Cu3PS4 (Pmn21), Cr substituting for Cu (site 1 of 2), 8.33% Cr
functional: LDA
total magnetic moment per cell: 5 Bohr magnetons
largest atomic spin magnetic moment: 4.388 Bohr magnetons

ordered ZrPtGa0.5Al0.5 (P-6m2), neutral antisite Ga on the Zr sublattice, 36-atom supercell
functional: HSE06
remark: doubtful: the cells may differ in a second way, such as a distortion that only some of them made, so their differences needn't come from the stated change
electronic density of states near the Fermi level (within about 0.4 eV): 0.501 states/eV per atom

ordered Cd0.5Zn0.5Si0.5Ge0.5As2 (I-4)
functional: LDA
harmonic mean of the directional hole effective masses: 0.065 mₑ

Pb2CdS3 (Imm2)
functional: PBEsol
bulk modulus B0: 44 GPa